Simulation summary

According to DFT-r2SCAN, Zr2IrSi (Amm2) has a plasma frequency of 3.85 eV, a √⟨v_F²⟩ of 3.92 ×10⁵ m/s, a bulk resistivity × electron mean free path of 14.5 ×10⁻¹⁶ Ω m², a ħω_p,min of 3.36 eV, a largest principal plasma frequency of 4.27 eV and a ρ0λ along the best axis of 13.6 ×10⁻¹⁶ Ω m².
At the DFT-r2SCAN level, MoPd2Au (R3m) shows an unscreened free-electron (Drude) plasma energy of 6.06 eV, a lowest bare plasma energy over all polarisations of 4.66 eV, a lowest plasmon excitation energy of 10.00 eV, a plasmonic quality factor −ε1/ε2 at 633 nm of 0.20, a total solar absorptance of an opaque surface of 34 % and a T_lum (film thickness 10 nm) of 20 %.
According to DFT-r2SCAN, La5Bi2O12 (C2/m) has a second-order elastic constant C46 of 2.8 GPa.
At the r2SCAN+rVV10 level, Cs8Au3HBr4 (R-3m) shows a volume of 45 Å^3/atom.
According to DFT-r2SCAN, LuMo6Se8 (R-3) has a second-order elastic constant C11 of 110 GPa, a second-order elastic constant C12 of 49.8 GPa, a second-order elastic constant C13 of 60.1 GPa, a second-order elastic constant C33 of 212 GPa, a second-order elastic constant C44 of 47.3 GPa and a second-order elastic constant C14 of 16.0 GPa.
At the DFT-r2SCAN level, Ni2CuGe4 (R-3m) shows a second-order elastic constant C11 of 177 GPa, a second-order elastic constant C12 of 101 GPa, a second-order elastic constant C13 of 78.4 GPa, a second-order elastic constant C33 of 217 GPa, a second-order elastic constant C44 of 50.6 GPa and a second-order elastic constant C14 of -0.8 GPa.
At the DFT-r2SCAN level, HfRh3Si2 (C2/m) shows a (ρλ)_max (worst transport axis) of 45.7 ×10⁻¹⁶ Ω m².
According to DFT-HSE06, RbSnS3 (P-1) has a computed energy gap of 2.5 eV.
At the DFT-r2SCAN level, CoNi2Pd3 (Pmmn) shows a volume of 13 Å^3/atom.
According to r2SCAN+rVV10, SrLa2As2 (P4/mbm) has a PDOS(EF) of strontium 4d orbitals per eV per atom of Sr of 0.36, a PDOS(EF) of lanthanum 5d orbitals per eV per atom of La of 0.52, a PDOS(EF) of lanthanum 4f orbitals per eV per atom of La of 0.046, a PDOS(EF) of arsenic 4s orbitals per eV per atom of As of 0.004 and a PDOS(EF) of arsenic 4p orbitals per eV per atom of As of 0.055.
According to DFT-r2SCAN, Ti2Ni2IrPtAl2 (P-4m2) has a total magnetic moment per atom of 0.0 μB/atom.
At the r2SCAN+U level, CrW2O6 (P3) shows a total magnetic moment per atom of 0.7 μB/atom.
At the DFT-r2SCAN level, BaTiV2O8 (C2/m) shows an E_above_hull of 0.0 meV/atom, a cohesive energy of 6.21 eV per atom and a density ρ of 3.74 g/cm^3.
According to DFT-r2SCAN, CaEu(CN2)Br2 (Cm) has a ΔEf of -1.6 eV per atom.
According to DFT-HSE06, Cs2NpPuSe4 (P2/m) has a computed energy gap of 1.5 eV.
At the DFT-r2SCAN level, γ-ZrNiH3 shows a Ni NQCC (absolute value) of 8.06 MHz and a highest ν_NQR(Ni) of 4.04 MHz.
At the DFT-r2SCAN level, MnZn3 (P63/mmc) shows a PDOS(EF) of manganese 3d orbitals per eV per atom of Mn of 0.73 and a PDOS(EF) of zinc 3d orbitals per eV per atom of Zn of 0.010.
According to DFT-r2SCAN, BaPt4Al6 (P-6m2) has an absorption cross section per unit volume of a small sphere in water from 400 to 700 nm of 23 μm²/μm³ and an absorption cross section per unit volume of a small sphere in water from 700 to 1350 nm of 4.5 μm²/μm³.
According to DFT-r2SCAN, Sr2PdGa3 (Pmm2) has a second-order elastic constant C11 of 51.8 GPa, a second-order elastic constant C12 of 27.0 GPa, a second-order elastic constant C13 of 43.7 GPa, a second-order elastic constant C22 of 107 GPa, a second-order elastic constant C23 of 42.7 GPa and a second-order elastic constant C33 of 93.8 GPa.
According to DFT-r2SCAN, Pt5GaSb (P4/mmm) has a PDOS(EF) of platinum 5d orbitals per eV per atom of Pt of 0.16, a PDOS(EF) of gallium 4s orbitals per eV per atom of Ga of 0.005, a PDOS(EF) of gallium 4p orbitals per eV per atom of Ga of 0.10, a PDOS(EF) of antimony 5s orbitals per eV per atom of Sb of 0.006 and a PDOS(EF) of antimony 5p orbitals per eV per atom of Sb of 0.039.
At the DFT-r2SCAN level, Ca2Pd5Cu2Ag (P4/mbm) shows a real part of the dielectric function at 633 nm of -3.4 and an ε2 at 633 nm of 22.
According to DFT-r2SCAN, Mo3PdPtN (P213) has a mean atoms-in-molecules (AIM) basin volume for Mo of 12.8 Å^3, a mean atoms-in-molecules (AIM) basin volume for Pd of 14.9 Å^3, a mean atoms-in-molecules (AIM) basin volume for Pt of 17.7 Å^3 and a mean atoms-in-molecules (AIM) basin volume for N of 8.8 Å^3.
According to DFT-r2SCAN, NaDySeS (R3m) has a ΔEf of -2.1 eV per atom.
According to r2SCAN+rVV10, La2CuBi4 (P-4m2) has a mean Bader charge on lanthanum atoms of 1.47 e, a mean Bader charge on copper atoms of -0.31 e and a mean Bader charge on bismuth atoms of -0.66 e.
At the DFT-r2SCAN level, YMnIr (Imma) (remark: metallic, and in good metals electrons carry most of the heat) shows a B/G ratio of 2.23, a longitudinal sound velocity of 4.44 km/s, a S-wave velocity VS of 2.35 km/s, an average sound velocity of 2.63 km/s, a Debye temperature TD of 298 K and a minimum phonon thermal conductivity of 0.74 W/(m K).
According to DFT-r2SCAN, Y4CS (P2/m) has a (ρλ)_max (worst transport axis) of 130 ×10⁻¹⁶ Ω m².
According to DFT-r2SCAN, layered perovskite RbLaTa2O7 has a K0 of 87 GPa.
According to DFT-r2SCAN, ScNiPtAl (F-43m) has a ΔEf of -0.9 eV per atom.
At the DFT-r2SCAN level, Na2Ho2B2TeO10 (P21/c) shows a ΔEf of -2.7 eV per atom.
At the DFT-HSE06 level, Ce(BH4)3 (Fm-3c) shows a computed direct band gap of 4.26 eV.
According to r2SCAN+U+rVV10 shifted to the HSE06 gap, NaYCoCl6 (P-31c) has an ordinary index no at 589 nm (E ⊥ c) of 1.79 and a RI at 589 nm (along c) of 1.76.
According to DFT-r2SCAN, Pb2Sb2O7 (Ima2) has an energy separation ΔE to the next valence band of 0.00 eV.